First-principles data

compound; symmetry; system; functional; remark; result
Ag4Ge; P4/nbm; -; r²SCAN; doubtful: two programs disagree under PBEsol; average volume per atom 18 Å3/atom
Ca2ZrBiO6; P21/c; fixed Sr2ZrBiO6 cell; PBEsol; -; electronic DOS in a window of about ±0.4 eV centered on the Fermi energy 0.222 states/eV per atom